First-principles data

DFT-PBE predicts that AlSb (space group F-43m) ((111) in-plane biaxial strain of +2%) has a computed band gap E_g of 0.80 eV. Experimentally, unstrained AlSb (F-43m) has a band gap of 1.6 eV (300 K).